{"formula": "amorphous InGaZnO_x (In/Ga/Zn molar ratio 1/3/2)", "case": "O atom (bonded to 2 Ga and 1 Zn; 3.00 Å from the defect) at interstitial H (charge -1; as H on metal; nearest metals In at 1.8 Å, Ga at 2.7 Å, Ga at 2.7 Å, Zn at 2.8 Å and Zn at 2.9 Å)", "xc": "HSE06 on r²SCAN geometries", "remark": "such values missed their lab check; a learned potential made the glass; usually not the lowest form at this charge", "oxygen-17 quadrupolar coupling C_Q [MHz]": 4.58}
{"formula": "amorphous InGaZnO_x (In/Ga/Zn molar ratio 2/1/1)", "case": "O atom (bonded to 3 In at 2.05 to 2.18 Å), defect-free, quenched sample 2", "xc": "HSE06 on r²SCAN geometries", "remark": "such values missed their lab check; a learned potential made the glass", "oxygen-17 quadrupolar coupling C_Q [MHz]": 3.72}
{"formula": "amorphous In-Ga-Zn oxide (In:Ga:Zn = 3:1:2)", "case": "O atom (bonded to 2 In and 1 Ga at 1.82 to 2.13 Å), defect-free, quenched sample 3", "xc": "LAK on r²SCAN geometries", "remark": "such values missed their lab check; a learned potential made the glass", "oxygen-17 quadrupolar coupling C_Q [MHz]": 4.23}
{"formula": "amorphous InGaZnO_x (In/Ga/Zn molar ratio 1/4/1)", "case": "O atom (bonded to 3 Ga and 1 Zn; 2.77 Å from the defect) at an O vacancy holding one H (charge -1; as H on metal; the missing O was bonded to 1 In and 2 Ga; nearest metals Ga at 1.5 Å, In at 1.6 Å, Ga at 2.3 Å, Ga at 3.3 Å and Zn at 3.6 Å)", "xc": "LAK on r²SCAN geometries", "remark": "such values missed their lab check; a learned potential made the glass; metals trap two of the electrons, and in HSE06 such forms are almost never as stable as charge +1", "oxygen-17 quadrupolar coupling C_Q [MHz]": -3.24}
{"formula": "InGaZnO4 in the amorphous phase", "case": "O atom (bonded to 1 In and 3 Ga; to 1 In and 2 Ga without the defect; 3.41 Å from the defect) at an O vacancy (charge 0; the missing O was bonded to 1 In, 1 Ga and 2 Zn; nearest metals In at 1.7 Å, Ga at 1.7 Å, Zn at 2.4 Å, Zn at 2.8 Å and In at 3.6 Å)", "xc": "HSE06 on r²SCAN geometries", "remark": "such values missed their lab check; a learned potential made the glass", "oxygen-17 quadrupolar coupling C_Q [MHz]": 2.10}
{"formula": "amorphous In-Ga oxide (In:Ga = 1:1)", "case": "O atom (bonded to 1 In and 2 Ga; 3.80 Å from the defect) at interstitial H (charge -1; as H on metal; nearest metals Ga at 1.6 Å, Ga at 2.5 Å, Ga at 2.5 Å, In at 2.9 Å and Ga at 3.2 Å)", "xc": "r2SCAN meta-GGA", "remark": "such values missed their lab check; a learned potential made the glass; usually not the lowest form at this charge", "oxygen-17 quadrupolar coupling C_Q [MHz]": 5.29, "η (EFG)": 0.77}
{"formula": "amorphous InGaZnO_x (In/Ga/Zn molar ratio 4/1/1)", "case": "O atom (neighbours Zn at 1.94 Å (which has 5 O), In at 2.04 Å (6 O), In at 2.05 Å (5 O); 3.16 Å from the defect) at an O vacancy (charge 0; the missing O was bonded to 3 In and 1 Zn; nearest metals In at 1.9 Å, In at 2.0 Å, In at 2.4 Å, Zn at 2.7 Å and Ga at 3.6 Å)", "xc": "r2SCAN meta-GGA", "remark": "such values missed their lab check; a learned potential made the glass; it may ionize in a larger cell", "oxygen-17 quadrupolar coupling C_Q [MHz]": 4.74, "η (EFG)": 0.07}
{"formula": "amorphous In-Zn mixed oxide with a molar In-to-Zn ratio of 1:2", "case": "O atom (bonded to 3 In; to 3 In and 1 Zn without the defect; 3.07 Å from the defect) at an O vacancy (charge +2; the missing O was bonded to 1 In and 3 Zn; nearest metals Zn at 2.0 Å, Zn at 2.2 Å, In at 2.4 Å, Zn at 2.7 Å and Zn at 3.3 Å)", "xc": "HSE06 on r²SCAN geometries", "remark": "such values missed their lab check; a learned potential made the glass; includes a lasting rearrangement of the glass", "oxygen-17 quadrupolar coupling C_Q [MHz]": 2.35}
{"formula": "amorphous InGaZnO_x (In/Ga/Zn molar ratio 5/1/6)", "case": "O atom (neighbours Zn at 2.00 Å (which has 4 O), In at 2.10 Å (5 O), In at 2.11 Å (6 O), Zn at 2.13 Å (4 O); 2.59 Å from the defect) at an O vacancy (charge 0; the missing O was bonded to 2 In and 2 Zn; nearest metals In at 1.4 Å, Zn at 2.2 Å, Zn at 2.6 Å, Zn at 2.6 Å and In at 2.7 Å)", "xc": "r2SCAN meta-GGA", "remark": "such values missed their lab check; a learned potential made the glass", "oxygen-17 quadrupolar coupling C_Q [MHz]": 1.80, "η (EFG)": 0.43}
{"formula": "amorphous In-Ga-Zn oxide (In:Ga:Zn = 5:1:3)", "case": "O atom (bonded to 2 In, 1 Ga and 1 Zn at 1.85 to 2.23 Å), defect-free, quenched sample 1", "xc": "r2SCAN meta-GGA", "remark": "such values missed their lab check; a learned potential made the glass", "oxygen-17 quadrupolar coupling C_Q [MHz]": 2.97, "η (EFG)": 0.66}
{"formula": "amorphous In-Ga mixed oxide with a molar In-to-Ga ratio of 3:1", "case": "O atom (bonded to 3 In and 1 Ga; 3.75 Å from the defect) at interstitial H (charge -1; as H on metal; nearest metals In at 1.8 Å, In at 2.1 Å, In at 3.1 Å, In at 3.5 Å and In at 3.7 Å)", "xc": "LAK on r²SCAN geometries", "remark": "such values missed their lab check; a learned potential made the glass; usually not the lowest form at this charge", "oxygen-17 quadrupolar coupling C_Q [MHz]": 1.04}
{"formula": "amorphous InGaZnO_x (In/Ga/Zn molar ratio 2/3/1)", "case": "O atom (bonded to 2 In and 2 Zn; 3.18 Å from the defect) at interstitial H (charge -1; as H on metal; nearest metals In at 1.8 Å, Ga at 1.8 Å, Zn at 2.8 Å, Ga at 3.0 Å and In at 3.1 Å)", "xc": "LAK on r²SCAN geometries", "remark": "such values missed their lab check; a learned potential made the glass; usually not the lowest form at this charge", "oxygen-17 quadrupolar coupling C_Q [MHz]": 2.32}